crystal  space group  system  functional  r²SCAN adsorption energy E_ads of molecularly adsorbed N2 [eV]
Fe2Ga  Pnma  (210) surface  r²SCAN  -0.60
rhombohedral N5 Pa3 Zr2  R-3m  (10-110) slab  r²SCAN  -1.41
trigonal Cu1 Li24 P4 Zn7  P3m1  (0001) slab  r²SCAN  -0.99
orthorhombic Co1 Si1 Ta1  Pnma  (210) slab  r²SCAN  -0.95
rhombohedral Ga2 Ir5 Sr2  R-3m  (10-11) slab  r²SCAN  -2.19
Y3Ru4Al12  P63/mmc  (10-10) surface  r²SCAN  -1.38
hexagonal C2 Ti1 W1  P6_3/mmc  (10-10) slab  r²SCAN  -1.15
Y3TaN4  Cmmm  (201) surface  r²SCAN  -0.46